First-principles data

compound	space group	system	functional	result
hafnon (HfSiO4)	-	potassium replacing hafnium (K(Hf)), 1 out of 8	PBEsol	a-axis length 6.662 angstrom; lattice constant c 6.029 angstrom; ⟨d⟩ from the doped site to its 8 NNs 2.458 angstrom; change in cell volume per atom 3.540 %
Ba3Ti2PbO9	P-3m1	neutral barium interstitial (Ba(i)), relative to the pure elements, supercell of 30 atoms	HSE06	formation energy 5.10 eV